Computed values

Task: estimate the RPBE ΔSCF on r2SCAN+rVV10 geometries result for a surface Ru atom (bonded to O and 9 Ru, and to O of the adsorbate; 1.1 Å below the adsorbate-free surface's top heavy atom; one of 2 alike) beside intact adsorbed O3 on 0.25 ML O(hcp)/Ru(0001)-(2×2) (θ = 0.99 nm⁻²) (remark: at best metastable, as a reacted form is lower).
Answer: Ru 3d5/2 core-electron binding energy (CEBE) from E$_F$ on a scale anchored to one measured line 280.26 eV and Ru 3d5/2 chemical shift referenced to the substrate's own Ru 3d5/2 line 0.27 eV